LDA predicts that ordered In0.5Al0.5 (space group Pmmn, No. 59) has a DOS near E_F (about ±0.2 eV) of 0.415 states/eV per atom and a mean Fermi velocity ⟨v_F⟩ of 11.03 10⁵ m/s.

rVV10 predicts that Ga2AlTe3 (space group C2/m) (-1.2% uniaxial strain along [010]) has a calculated band gap of 0.9 eV.